Ni3Sn2 (space group R-3m), (10-11) surface, 8.8 Å film by r2SCAN meta-GGA -> mean distance to the nearest neighbour 2.498 Å, distance between the film's outermost nuclei 7.813 Å, shortest distance between two atoms 2.380 Å
IrNi3Se8 (space group P-3m1), sheet, 1 layer by r²SCAN+D3(BJ) -> mean distance to the nearest neighbour 2.388 Å, height between the outermost atoms 2.636 Å, lattice constant a 6.990 Å
AlNbO4 (space group P2/c), (001) surface, 7.3 Å film by HSE06 hybrid DFT -> mean distance to the nearest neighbour 1.849 Å, distance between the film's outermost nuclei 6.508 Å, shortest distance between two atoms 1.800 Å
MgPb3S2Se2(10-10) surface (space group R-3m, rhombohedral), 5.9 Å thick film by HSE06 hybrid DFT -> mean distance to the nearest neighbour 2.649 Å, distance between the film's outermost nuclei 6.375 Å, shortest distance between two atoms 2.416 Å
NbRh5In4(110) surface (space group P4/mmm, tetragonal), 8.6 Å thick film by r2SCAN meta-GGA -> mean distance to the nearest neighbour 2.692 Å, distance between the film's outermost nuclei 7.016 Å, shortest distance between two atoms 2.580 Å
UNCl (space group P4/nmm), (100) surface, 15.3 Å film by DFT (PBEsol) -> mean distance to the nearest neighbour 2.439 Å, distance between the film's outermost nuclei 13.39 Å, shortest distance between two atoms 2.117 Å
Ga5AlN3Sb3(010) surface (space group Cm, monoclinic), 11.1 Å thick film by HSE06 hybrid DFT -> mean distance to the nearest neighbour 2.090 Å, distance between the film's outermost nuclei 10.79 Å, shortest distance between two atoms 1.855 Å
Rb2CuAuCl2Br4(100) surface (space group I4/mmm, tetragonal), 11.1 Å thick film by r2SCAN meta-GGA -> mean distance to the nearest neighbour 2.611 Å, distance between the film's outermost nuclei 10.95 Å, shortest distance between two atoms 2.134 Å